sodium thallium tungsten oxide NaTl₃W₂O₈ [No. 164] | r2SCAN shifted to the HSE06 gap | refractive index at 589 nm (E ⊥ c): 2.07 | c-axis refractive index at 589 nm: 2.12
MnPt₇Ge₂Bi₂ [No. 139] | r²SCAN | single-crystal elastic constant C11: 189 GPa | single-crystal elastic constant C12: 120 GPa | single-crystal elastic constant C13: 93.0 GPa | single-crystal elastic constant C33: 205 GPa | single-crystal elastic constant C44: 31.3 GPa | single-crystal elastic constant C66: 84.5 GPa
lanthanum nickel phosphide LaNi₅P₃ [No. 63] | r²SCAN | ε_1 at 633 nm: 0.39 | ε_2 at 633 nm: 18
Li2Rh [P6/mmm] | r²SCAN | unscreened plasma energy of the conduction electrons: 6.12 eV | minimum unscreened plasma energy over polarizations: 2.49 eV | lowest-energy plasmon: 8.17 eV | interband absorption onset energy: 0.35 eV | Q_LSP (−ε′/ε″) at 633 nm: 0.06 | solar absorptance of an opaque sample: 36 %